crystal; symmetry; system; theory; remark; result
non-crystalline InGaZnO4; -; "In atom (with a share of the trapped electrons; neighbours O at 2.19, 2.20, 2.23, 2.24 and 2.28 Å; nearest metal Ga at 2.95 Å; 1.85 Å from the defect) at an O vacancy (charge 0; the missing O was bonded to 3 In and 1 Ga; nearest metals Ga at 1.4 Å, In at 1.9 Å, In at 2.2 Å, In at 2.6 Å and Ga at 3.4 Å)"; LAK ΔSCF on r²SCAN geometries; "not checked against measurements; a learned potential made the glass"; core-level In 3d binding-energy shift (relative to its element's mean in the defect-free film) -0.18 eV
the gas-phase dissociative electron attachment e⁻ + MoF4Cl2 → MoF3Cl2 + F⁻; -; -; r²SCAN-D4//ωB97X-D3(BJ); not checked against measurements; thermochemical threshold energy at 0 K 0.40 eV
monoclinic ZrO2; -; Os(Zr), spin magnetic moments of 3 and 2 μB in charge states +1 and 0, respectively; DFT-r2SCAN; "from an extrapolated curve; such barriers missed their lab check, and real ones can be far lower"; classical capture barrier from the configuration-coordinate curves (electron capture at charge +1) 0.57 eV
quartz (SiO2); P3221, #154; Ge(Si)-C(Si) associate, charge +1, spin 1/2, about C1 symmetry, nucleus: C with 3 O at 1.27 to 1.28 Å, part of the defect, 2.48 Å from the atom with the most spin; DD-PBE0 on HSE06 geometries; -; "isotropic ¹³C hyperfine coupling a 0.11 MHz; axial ¹³C hyperfine coupling b (A∥ = a + 2b) 1.07 MHz; net spin on the atom (in its Voronoi cell) -0.001 electrons"
gaseous Al(CH3CH(CH2)CH3)2(Me-amd); -; 10 Pa in 100 Pa of N2, Me-amd: N,N'-dimethylacetamidinate; unimolecular rate theory on r²SCAN-D4//PBE0-D3(BJ); "the same calculation in ωB97M-V missed its lab check on main-group rates; faster routes may be missing"; "log10 of the total one-step unimolecular decomposition rate in s⁻¹ (100 °C) -15.4; log10 of the total one-step unimolecular decomposition rate in s⁻¹ (200 °C) -9.3; log10 of the total one-step unimolecular decomposition rate in s⁻¹ (300 °C) -5.2; log10 of the total one-step unimolecular decomposition rate in s⁻¹ (400 °C) -1.7; temperature at which the total one-step unimolecular decomposition rate reaches 0.01 s⁻¹ 390 °C"
amorphous In-Ga-Zn oxide (In:Ga:Zn = 1:1:4); -; O atom (bonded to 4 Zn at 1.95 to 2.02 Å), defect-free, quenched sample 3; r²SCAN with semicore states; "such values missed their lab check; a learned potential made the glass"; quadrupole coupling C_Q of ¹⁷O 1.38 MHz
Sn(NMe2)4 adsorbed on Ru(0001), with a quarter layer of O in hcp hollows (2×2); -; coverage 0.99 per nm², reacted: split into SnC6H18N3 (on Ru) and C2H6N (on Ru), 1 Sn-N bond opened; vdW-DF2; "not checked against measurements; other products may be lower"; reactive adsorption energy from the gas (negative if exothermic) -2.56 eV
CH2NH/NiSi2(111) (Si-terminated); -; -; rev-vdW-DF2; -; "shortest bond from adsorbate C to surface Si 1.99 Å; shortest bond from adsorbate N to surface Si 1.77 Å; longest C-H bond length within the adsorbate 1.11 Å; C-N bond length within the adsorbate 1.47 Å; N-H bond length within the adsorbate 1.02 Å"
zirconium silicate model compound Si(OH)3-OZr(OH)3 undergoing Si–O cleavage by HF in aqueous medium; -; 1 M etchant, 3 more waters treated explicitly, associative channel, distinct from the lowest-lying path found; ωB97M-V/SMD//B3LYP-D4; "this method missed its lab check; the metal has fewer neighbors than in many solids, so may react far more easily than its film; the metal may hold too few waters; forms with a further bridge, which can be much lower, were left out"; Gibbs energy barrier at 25 °C (largest rise from the reactants or any minimum reached first) 68.1 kJ/mol
pristine molybdenum (110) substrate; -; "surface Mo atom (bonded to 10 Mo, and to C and Al of the adsorbate; 0.1 Å above the adsorbate-free surface's top heavy atom) beside the adsorbed product of the step AlMe* → Al* + Me* (earlier: AlMe3 monomer dissociates at its bond to Me, then the fragment gives Me to the face), 0.89 nm⁻² coverage"; r²SCAN on r²SCAN+rVV10 geometries; the product may have lower forms; "Bader charge of Mo (ground state) 0.21 e; Bader charge of Mo (with the core hole, counting its charge) -0.26 e"
InAs (F-43m) with Be on 3.12% of the In sites (5.6×10²⁰ cm⁻³); -; periodic array of neutral dopants, at the undoped r2SCAN+rVV10 lattice, no spin-orbit coupling; DFT-r2SCAN; not checked against measurements; "Fermi level below the valence band edge (undoped host with as many holes in rigid bands) 0.182 eV; density of states at the Fermi level (undoped host with as many holes in rigid bands) 4.7e+21 per eV per cm³"
4H-SiC with SiO2 films on its polar faces; -; "O vacancy (charge +2; 1.7 Å into the amorphous SiO2 from the interface at the C face (000-1) of 4H-SiC; nearest its centre are O at 2.0 Å, Si at 2.0 Å and O at 2.4 Å) in a stack"; PBEsol on HSE06 geometries; "atoms' shifts narrowly missed their lab check; one small model of the interface"; "initial-state O 1s binding-energy shift caused by the defect (one atom 2.0 Å from the defect's centre) 1.54 eV; initial-state Si 2p binding-energy shift caused by the defect (one atom 2.0 Å from the defect's centre) 2.06 eV; initial-state O 1s binding-energy shift caused by the defect (one atom 2.4 Å from the defect's centre) 1.51 eV; initial-state Si 2p binding-energy shift caused by the defect (one atom 2.6 Å from the defect's centre) 0.71 eV; initial-state C 1s binding-energy shift caused by the defect (one atom 2.8 Å from the defect's centre) 2.02 eV; initial-state O 1s binding-energy shift caused by the defect (mean over 2 atoms 2.8 Å from the defect's centre) 1.87 eV"